Computed values

| Formula | Space group | Theory | Result |
|---|---|---|---|
| O12Sc4TiZr2 | R-3 | SevenNet-0+D3(BJ) (machine-learned potential) | elastic constant C44 105.4 GPa; maximum zone-centre phonon frequency ω_max of the modelled cell 718.6 cm-1; mixing enthalpy with respect to R-3 Sc4Ti3O12 and R-3 Sc4Zr3O12 18.29 meV per atom |
| IrRh2Sn | I4/mmm | PET-MAD-S 1.6 (machine-learned potential) | elastic constant C44 109.2 GPa; VRH Poisson's ratio 0.317; longitudinal wave velocity of the polycrystalline aggregate 4.877 km/s; vt (polycrystal) 2.526 km/s; Debye temperature from elastic constants 340.5 K |